First-principles data

tetragonal (P42/nmc) Hf0.5Zr0.5O2 with Y on 3.12% of the cation sites and H on 1.56% of the anion sites, stress-free, one quasi-random Zr16Hf15YO63H cell by r2SCAN+rVV10 (remark: this method missed its lab check) => energy relative to the polar orthorhombic Pca2_1 phase 48.6 meV per formula unit
bare AlN(10-10), etch step *AlCl2 + HCl(g) → *AlCl2-Cl + H (on 1 N), where Cl is shared with Al (HCl splitting its H-Cl bond; once the site has reacted with 2 HCl), 0.93 nm² cell by HSE06-D3(BJ)//r2SCAN+rVV10 (remark: the reference surface relaxed to a lower form; the site starts with other ligands than the equation's) => computed band gap of the thin slab before the reaction step, including surface states 3.98 eV, highest occupied level of the slab relative to the vacuum level before reaction -7.36 eV, vacuum-aligned LUMO level of the starting slab -3.38 eV